DFT results

AlIn2Ga3PAs5 (R3, rhombohedral) was studied in LDA (remark: doubtful: it includes the strain energy of another functional's geometry), where its ΔE_mix vs. R3 In3Ga3PAs5 and R3 Al3Ga3PAs5 equals -1.242 meV atom⁻¹.